Simulation summary

Task: estimate the DD-PBE0 on HSE06 geometries result for the La(Zr)-N(O) complex in HfO4Zr (Pc, #7) (polar orthorhombic phase, Hf and Zr in alternate (001) planes, charge +1, spin 1/2, on the O site with 2 Hf and 2 Zr at a mean 2.19 Å, about C1 symmetry, nucleus: Zr with 6 O at 1.97 to 2.25 Å and 1 N at 2.17 Å, 2.17 Å from the atom with the most spin) (remark: the isotropic part is numerically unsure by about 3 MHz; the isotropic part lacks core polarization).
Answer: isotropic hyperfine parameter a for zirconium-91 6.27 MHz

Task: estimate the r2SCAN ΔSCF result for an In atom (with a share of the trapped electrons; neighbours O at 2.13, 2.16, 2.41 and 2.50 Å; nearest metal In at 2.92 Å; 2.57 Å from the defect) at interstitial H (charge -1; as a hydroxyl; nearest metals Ga at 2.4 Å, Ga at 2.5 Å, In at 2.6 Å, Ga at 2.7 Å and In at 2.9 Å) in a-InGaZnO (In:Ga:Zn = 2:3:1) (remark: not checked against measurements; a learned potential made the glass; it may ionize in a larger cell; metals trap two of the electrons, and in HSE06 such forms are almost never as stable as charge +1; without the cell's charged background, about 0.2 eV higher per unit of positive charge).
Answer: ΔBE(In 3d) relative to the In mean in the defect-free film -0.60 eV

Task: estimate the r2SCAN + T-matrix and Boltzmann transport result for an As(Zn) center in TeZn (charge +1, no free-carrier scattering) (remark: this method missed its lab check on dopants that give free carriers; the defect's scattering is probably a little low).
Answer: lattice contribution to the thermal conductivity at 300 K with 1 × 10¹⁷ defects per cm³ 18.0 W/m·K, κ_lat(300 K) at a defect concentration of 1×10¹⁸ cm⁻³ 17.6 W/m·K, lattice thermal conductivity at 300 K for a defect concentration of 1 × 10¹⁹ cm⁻³ 15.0 W/m·K, κ_latt(300 K) at a defect concentration of 1×10²⁰ cm⁻³ 8.85 W/m·K and 300 K lattice thermal conductivity at a defect density of 1E21 cm-3 3.54 W/m·K

Q: What does r2SCAN ΔSCF on r2SCAN+rVV10 geometries give for a surface Ru atom (bonded to 3 H and 9 Ru, and to Si of the adsorbate; 0.3 Å above the adsorbate-free surface's top heavy atom; one of 2 alike) beside reacted SiH2(NEt2)2 (turned into C8H23N2Si (with H from the slab, on Ru)) on H-covered Ru(0001) (θ = 1 ML, fcc sites) (coverage 0.63 per nm²) (remark: its lab check passed, but had no case like this; other products may be lower)?
A: The Ru 3d5/2 core-level binding energy relative to EF (calibrated against one experimental peak) is 279.99 eV, the EB(Ru 3d5/2) − EB(substrate Ru 3d5/2) is 0.00 eV, the Ru 3d5/2 core-level shift excluding final-state screening, relative to the same line of the substrate is -0.10 eV and the ΔBE_final(Ru 3d5/2) vs. substrate peak is 0.10 eV.

Q: What does harmonic transition-state theory on rev-vdW-DF2 give for the elementary step Al(CH3)* → CH3* + Al* on an Al-terminated NiAl(100) slab (remark: this method missed its lab check on barriers; only an estimate, as no saddle converged)?
A: The log10 of the forward rate constant in s⁻¹ at 200 °C is 3.4, the log10 of the forward rate constant in s⁻¹ at 300 °C is 4.8, the log10 of the forward rate constant in s⁻¹ at 400 °C is 5.8 and the log10 of the reverse reaction rate per site in s⁻¹ at unit coverages and 300 °C is 3.3.

Task: estimate the HSE06 hybrid DFT result for a Cr(i) center in rhombohedral BaO3Ti (remark: a lower state may be missing; less sure for a partly filled d or f shell; a charge may not be stable; an unsure finite-size correction; the carriers may be the host's own; the host's gap is unsure; this method missed its lab check).
Answer: E(6+/5+) - E_VBM 0.18 eV

Task: estimate the r2SCAN+rVV10 result for Ru substituting for Al at the coincidence interface of Al-terminated θ-CuAl2(001) with two sheets of graphene (substituting on the most open Al site, one solute atom per 1.08 nm², matched at 3:20 surface cells, rotated by 15°, graphene strained by 3.5% and -0.4%) (remark: not checked against measurements; an idealized interface, with no sites tried inside the graphene; the solute relaxes over 1 Å off that site).
Answer: energy change on moving the solute from a substitutional site in bulk CuAl2 to the segregation site -0.01 eV

Task: estimate the r2SCAN on r2SCAN+rVV10 geometries result for a surface Ti atom (bonded to 5 N, and to In of the adsorbate; 0.1 Å below the adsorbate-free surface's top heavy atom) beside the adsorbed product of the step InMe3 → InMe2* + Me* on clean TiN(100) slab (coverage 0.86 per nm²) (remark: the product may have lower forms).
Answer: Bader effective charge of titanium in the ground state 1.74 e and Q_Bader of Ti (final state, incl. core-hole charge) 1.37 e